Q: What does DFT-HSE06 give for ilmenite-type CuVO3 in #148?
A: The calculated band gap is 1.43 eV.

Q: What does DFT-HSE06 give for ordered Cs0.5K0.5O in #189?
A: The calculated band gap is 3.96 eV.